{"formula": "reaction HCOOH* → HCO* + OH* on Ru(0001) precovered with 1.3 dmbd per nm²", "case": "1.59 nm² cell, dmbd: 2,3-dimethylbutadiene", "xc": "rev-vdW-DF2", "remark": "this method missed its lab check on clean surfaces' barriers; an adsorbed state may be short-lived", "reverse barrier referenced to the products adsorbed separately [eV]": 0.61}
{"formula": "reaction Ir(MeCp)(cod)* → Ir(cyclo[CCH2CH2CHCHCH2CH2CH])(MeCp)* + H* on Ir(111) precovered with 3.7 N per nm²", "case": "1.61 nm² cell, cod: 1,5-cyclooctadiene", "xc": "r²SCAN+rVV10//rev-vdW-DF2", "remark": "the same calculation in rev-vdW-DF2 missed its lab check on clean surfaces' barriers; an adsorbate's ring lies on the surface, and has nearly left its metal", "reverse barrier referenced to the products adsorbed separately [eV]": 2.81}